First-principles data

HSE06 on r2SCAN geometries gives an H atom (neighbours Zn at 1.62 Å (which has 3 O), Ga at 1.87 Å (5 O); nearest O at 2.42 and 2.45 Å) at interstitial H (charge -1; as H on metal; nearest metals Zn at 1.6 Å, Ga at 1.9 Å, Zn at 2.3 Å, Ga at 2.8 Å and Ga at 3.0 Å) in amorphous In-Ga-Zn oxide (In:Ga:Zn = 2:3:1) (remark: such values missed their lab check, which had only other elements; a learned potential made the glass; usually not the lowest form at this charge) a ²H quadrupolar coupling constant (C_Q) of 0.053 MHz and an asymmetry ηQ of the quadrupole coupling tensor of 0.63.

HSE06 on r2SCAN geometries gives an H atom (of a hydroxyl; nearest O at 0.992 and 1.68 Å; its O has Ga at 1.85 Å (which has 4 O), In at 2.18 Å (5 O)) at interstitial H (charge -1; as a hydroxyl; nearest metals Ga at 2.5 Å, In at 2.6 Å, Zn at 2.8 Å, In at 3.0 Å and In at 3.1 Å) in amorphous InGaZnO4 of low density (5.24 g/cm³) (remark: such values missed their lab check, which had only other elements; a learned potential made the glass; metals trap two of the electrons, and in HSE06 such forms are almost never as stable as charge +1) a ²H quadrupolar coupling constant (C_Q) of 0.211 MHz and an asymmetry ηQ of the quadrupole coupling tensor of 0.10.